[DFT-PBEsol] ZnS (Cm), Ge substituting for S (site 4 of 5), 1 in 20 (remark: doubtful): net spin magnetic moment per cell = 0.222 Bohr magnetons, largest single-site spin moment (m_max) = 0.048 Bohr magnetons
[DFT-HSE06] cerium disulfide (P4/nmm, no. 129), Se atom occupying a S lattice site (SeS) (8-fold site), 1 out of 16 (remark: doubtful: the cells may be in different spin or electronic states, so their differences needn't come from the stated change): net spin magnetic moment per cell = 7.731 Bohr magnetons
[DFT-r2SCAN] As₂BaNi₂O₈ (R3̄, no. 148), P atom occupying an As lattice site (PAs), 1 out of 8: net spin magnetic moment per cell = 16 Bohr magnetons, largest single-site spin moment (m_max) = 1.691 Bohr magnetons
[r²SCAN+rVV10] Ca₃NaO₆Ru (R3̄c, no. 167), Ir atom occupying a Ru lattice site (IrRu), 1 out of 4 (remark: not the ground state): net spin magnetic moment per cell = 11 Bohr magnetons, largest single-site spin moment (m_max) = 1.745 Bohr magnetons
[SOGGA11] Sn7Si9 (Cm), neutral Si vacancy (site 4 of 9), 48-atom cell (remark: doubtful: a label or description may not fit the structure that was computed): net spin magnetic moment per cell = 0.002 Bohr magnetons, largest single-site spin moment (m_max) = 0.000 Bohr magnetons
[DFT-PBEsol] CrMg₂S₈Y₃ (R3̄m, no. 166), P atom occupying a S lattice site (PS) (next to 1 Mg and 3 Y), 1 out of 16 (remark: doubtful: the moment doesn't fit the electron count, so bands are partly filled on this k-mesh): net spin magnetic moment per cell = 6.556 Bohr magnetons, largest single-site spin moment (m_max) = 2.796 Bohr magnetons
[r²SCAN+rVV10] CoNi₇ (P6̄m2, no. 187), neutral C at an interstitial site (Cᵢ), simulation box of 24 atoms (remark: doubtful): net spin magnetic moment per cell = 17.97 Bohr magnetons
[DFT-PBEsol] ErO₈P₂Rb₃ (P3̄m1, no. 164), Cs atom occupying a Rb lattice site (CsRb) (12-fold site), 16.7% Cs substitution: net spin magnetic moment per cell = 6 Bohr magnetons, largest single-site spin moment (m_max) = 2.856 Bohr magnetons
[DFT-HSE06] CCr₂Hf₄N₅ (P3̄m1, no. 164), neutral N-site vacancy (VN) (next to 6 Cr), simulation box of 48 atoms (remark: doubtful): net spin magnetic moment per cell = 17.84 Bohr magnetons
[r²SCAN+rVV10] HfPt₂S₃Se₃, N atom occupying a S lattice site (NS) (site 2 of 3) in a sheet, 1 out of 9: net spin magnetic moment per cell = 1 Bohr magnetons, largest single-site spin moment (m_max) = 0.707 Bohr magnetons
[vdW-DF2] GeK₂MgS₄ (C2, no. 5), In atom occupying a Ge lattice site (InGe), 1 out of 4: net spin magnetic moment per cell = 0.912 Bohr magnetons, largest single-site spin moment (m_max) = 0.135 Bohr magnetons
[DFT-PBEsol] CuF₄Sr (I4/mcm, no. 140), Cl atom occupying a F lattice site (ClF), 1 out of 16: net spin magnetic moment per cell = 4 Bohr magnetons, largest single-site spin moment (m_max) = 0.729 Bohr magnetons
[DFT-PBEsol] Cd₂S₃SeZn₂ (R3m, no. 160), Sb atom occupying a Cd lattice site (SbCd) (site 1 of 2), 1 out of 8 (remark: doubtful: the moment doesn't fit the electron count, so bands are partly filled on this k-mesh): net spin magnetic moment per cell = 0.778 Bohr magnetons, largest single-site spin moment (m_max) = 0.188 Bohr magnetons
[DFT-r2SCAN] CaLa₂O₆Ru (P2₁/c, no. 14), Sn atom occupying a Ca lattice site (SnCa), 1 out of 4: net spin magnetic moment per cell = 6 Bohr magnetons, largest single-site spin moment (m_max) = 1.242 Bohr magnetons
[DFT-HSE06] inverse spinel nickel cobaltite (Imma, no. 74), Zn atom occupying a Co lattice site (ZnCo) (6-fold site), 1 out of 8: net spin magnetic moment per cell = 15 Bohr magnetons, largest single-site spin moment (m_max) = 2.560 Bohr magnetons
[DFT-HSE06] Pt₂Ti₃Zn (Pmma, no. 51), Hf atom occupying a Ti lattice site (HfTi) (next to 4 Pt, 4 Ti and 4 Zn), 1 out of 12 (remark: doubtful): net spin magnetic moment per cell = 8.297 Bohr magnetons, largest single-site spin moment (m_max) = 0.860 Bohr magnetons
[rVV10] Ge2Sb4S3Te5 (Cm), Al substituting for Ge (site 2 of 2), 1 in 6 (remark: doubtful): net spin magnetic moment per cell = 0.295 Bohr magnetons, largest single-site spin moment (m_max) = 0.035 Bohr magnetons
[DFT-HSE06] AlAs₅Ga₆Sb₂ (R3m, no. 160), Cd atom occupying an Al lattice site (CdAl), 1 out of 4 (remark: doubtful): net spin magnetic moment per cell = 0.000 Bohr magnetons, largest single-site spin moment (m_max) = 0.000 Bohr magnetons
[DD-RSH-CAM] Br₆PbRb₄ (R3̄c, no. 167), neutral Rb-site vacancy (VRb) (6-fold site), simulation box of 44 atoms: net spin magnetic moment per cell = 1 Bohr magnetons, largest single-site spin moment (m_max) = 0.095 Bohr magnetons
[DFT-r2SCAN] CaH2ZnSiO5 (Cc), N substituting for O (site 5 of 5), 1 in 20: net spin magnetic moment per cell = 1 Bohr magnetons, largest single-site spin moment (m_max) = 0.583 Bohr magnetons
[LDA (VWN)] cubic CaSiO3 perovskite (Pm-3m), Au substituting for Ca, 1 in 8 (remark: doubtful: the moment doesn't fit the electron count, so bands are partly filled on this k-mesh): net spin magnetic moment per cell = 0.767 Bohr magnetons, largest single-site spin moment (m_max) = 0.290 Bohr magnetons
[r²SCAN+rVV10] tantala (Cmmm, no. 65), Fe atom occupying a Ta lattice site (FeTa), 1 out of 8: net spin magnetic moment per cell = 3 Bohr magnetons, largest single-site spin moment (m_max) = 2.169 Bohr magnetons
[DFT-HSE06] K2PtCl6-type Br₆K₂Ru, S atom occupying a Br lattice site (SBr), 1 out of 24: net spin magnetic moment per cell = 7 Bohr magnetons, largest single-site spin moment (m_max) = 1.645 Bohr magnetons
[HSE06+D3(BJ)] HfZr2SnSe8 (P-3m1), Nb substituting for Hf, 1 in 4 (remark: doubtful): net spin magnetic moment per cell = 1 Bohr magnetons
[DFT-PBEsol] fergusonite yttrium niobate (C2/c, no. 15), Ru atom occupying an Y lattice site (RuY), 1 out of 4: net spin magnetic moment per cell = 5 Bohr magnetons, largest single-site spin moment (m_max) = 3.370 Bohr magnetons
[DFT-r2SCAN] SrCuCrS3 (P21/m), F substituting for S (next to 3 Cr), 16.7% F: net spin magnetic moment per cell = 7 Bohr magnetons, largest single-site spin moment (m_max) = 3.333 Bohr magnetons
[optPBE-vdW] α-PbO2-type tin dioxide (Pbcn, no. 60), Lu atom occupying a Sn lattice site (LuSn), 1 out of 8: net spin magnetic moment per cell = 1 Bohr magnetons, largest single-site spin moment (m_max) = 0.134 Bohr magnetons
[r²SCAN+D3(BJ)-ATM] S₈Sn₃Ti (P3m1, no. 156), N atom occupying a S lattice site (NS) (site 6 of 8), 1 out of 24: net spin magnetic moment per cell = 1 Bohr magnetons, largest single-site spin moment (m_max) = 0.745 Bohr magnetons
[DFT-PBEsol] I₂S₂Zr, As atom occupying a S lattice site (AsS) (site 2 of 2) in a sheet, 1 out of 12: net spin magnetic moment per cell = 1 Bohr magnetons, largest single-site spin moment (m_max) = 0.169 Bohr magnetons
[r²SCAN+D3(BJ)-ATM] monoclinic Ga2S3 (Cc), Rh substituting for Ga (site 2 of 2), 1 in 12: net spin magnetic moment per cell = 2 Bohr magnetons, largest single-site spin moment (m_max) = 0.980 Bohr magnetons
[r²SCAN+rVV10] H₆IrNaPb (F4̄3m, no. 216), Ni atom occupying an Ir lattice site (NiIr), 1 out of 4 (remark: doubtful: the moment doesn't fit the electron count, so bands are partly filled on this k-mesh): net spin magnetic moment per cell = 0.852 Bohr magnetons, largest single-site spin moment (m_max) = 0.363 Bohr magnetons
[DFT-PBEsol] Ruddlesden–Popper Ba₃O₇Sn₂, vanadium atom occupying a Sn lattice site, 1 out of 4: net spin magnetic moment per cell = 1 Bohr magnetons, largest single-site spin moment (m_max) = 0.781 Bohr magnetons